Calculated properties

- rhombohedral As1 Po2 Ti2 in R-3m, No. 166: r2SCAN plasma energy in r2SCAN 2.88 eV, resistivity at 300 K of a square wire 8 nm wide in r2SCAN 61.0 μΩ cm, phonon-limited resistivity at 77 K by Ziman's formula in r2SCAN 8.78 μΩ cm, rise of the phonon-limited resistivity with temperature at 300 K in r2SCAN 0.37 % per K, Drude lifetime of the electrons at 300 K in r2SCAN 9.5 fs, ratio of the highest to the lowest resistivity by direction 7.02
- orthorhombic yttrium titanium niobium oxide YTiNbO6 in P212121, No. 19: r2SCAN magnetic moment 0.0 μB per atom
- tetragonal barium rhodium phosphide BaRh2P2 in I4/mmm, No. 139: r²SCAN+rVV10 magnetic moment 0.0 μB per atom
- orthorhombic Li1 N1 O1 Ti1 in Pmmn, No. 59: HSE06 calculated band gap 1.7 eV
- tetragonal Ge1 H1 Sc1 in I41/amd, No. 141: r2SCAN volume 13 Å³ per atom
- tetragonal actinium ruthenium silicide AcRu2Si2 in I4/mmm, No. 139: PBEsol rise of pressure for each kelvin at fixed volume and 300 K by PBEsol 2.37 MPa/K, absolute value of the mean linear thermal expansion at 300 K by PBEsol 7.2 10⁻⁶/K
- monoclinic As1 K1 S4 Zr3 in P2/m, No. 10: r²SCAN+rVV10 magnetic moment 0.0 μB per atom
- rhombohedral KIO3, gap: G0W0: the Bethe-Salpeter equation (on r²SCAN's bands) binding energy of the lowest singlet exciton by the Bethe-Salpeter equation 0.534 eV, height of the first bright exciton above the lowest singlet 0.000 meV, total oscillator strength of the first bright exciton 2.41 per nm³, best-polarised oscillator strength of the first bright exciton 3.6 per nm³, height of the lowest singlet exciton above the lowest triplet 416.9 meV
- tetragonal As1 F2 Mn2 Sb1 Sr2 in P4mm, No. 99: HSE06 calculated least direct gap 1.39 eV
- tetragonal Ca-In-Sn compound CaIn2Sn in P4/mmm, No. 123: PBEsol formation energy -0.4 eV per atom
- SrRu4As12 skutterudite: r2SCAN magnetic moment 0.0 μB per atom
- BiPtI in P-3m1, no spin: r²SCAN+D4 volume 29 Å³ per atom
- AcH3 in P63/m: time-dependent LDA main peak of electron energy loss by TDDFT 13.1 eV
- tetragonal rubidium lithium actinium fluoride RbLi2AcF6 in P4/mmm, No. 123: PBEsol formation energy -3.4 eV per atom
- orthorhombic potassium lithium titanium selenide K2Li2TiSe4 in C222, No. 21: r2SCAN formation energy -1.4 eV per atom
- vacancy-ordered double perovskite Rb2PdCl6 in Fm-3m, No. 225: r²SCAN+rVV10 formation energy -1.5 eV per atom